DFT results

According to B3LYP-D4/C-PCM with 12 explicit outer waters, aqueous [PtCl4(OH)2]²⁻ (octahedral, singlet) has a mean Pt–Cl bond distance of 2.364 angstrom, an average Pt–OH bond length of 2.024 angstrom, a total number of HBs donated to the outer solvating waters of 0.00 and a number of HOH···solute hydrogen bonds from the outer waters of 8.